{"formula": "güggenite (MgCu₂O₃)", "xc": "r2SCAN", "phonon free energy Fph(50 K) [meV atom⁻¹]": 62, "phonon free energy Fph(100 K) [meV atom⁻¹]": 61, "phonon free energy Fph(200 K) [meV atom⁻¹]": 52, "phonon free energy Fph(298 K) [meV atom⁻¹]": 36, "phonon free energy Fph(600 K) [meV atom⁻¹]": -50, "phonon free energy Fph(1000 K) [meV atom⁻¹]": -221}
{"formula": "CuAgS", "sg": "Cmcm, #63", "xc": "r2SCAN", "phonon free energy Fph(50 K) [meV atom⁻¹]": 27, "phonon free energy Fph(100 K) [meV atom⁻¹]": 19, "phonon free energy Fph(200 K) [meV atom⁻¹]": -7, "phonon free energy Fph(298 K) [meV atom⁻¹]": -45, "phonon free energy Fph(600 K) [meV atom⁻¹]": -203, "phonon free energy Fph(1000 K) [meV atom⁻¹]": -471}
{"formula": "GaCdCuS₃", "sg": "Cm, #8", "xc": "r2SCAN", "phonon free energy Fph(50 K) [meV atom⁻¹]": 36, "phonon free energy Fph(100 K) [meV atom⁻¹]": 32, "phonon free energy Fph(200 K) [meV atom⁻¹]": 13, "phonon free energy Fph(298 K) [meV atom⁻¹]": -15, "phonon free energy Fph(600 K) [meV atom⁻¹]": -145, "phonon free energy Fph(1000 K) [meV atom⁻¹]": -375}
{"formula": "Heusler MnCo₂Si", "xc": "r2SCAN", "phonon free energy Fph(50 K) [meV atom⁻¹]": 49, "phonon free energy Fph(100 K) [meV atom⁻¹]": 47, "phonon free energy Fph(200 K) [meV atom⁻¹]": 38, "phonon free energy Fph(298 K) [meV atom⁻¹]": 20, "phonon free energy Fph(600 K) [meV atom⁻¹]": -77, "phonon free energy Fph(1000 K) [meV atom⁻¹]": -263}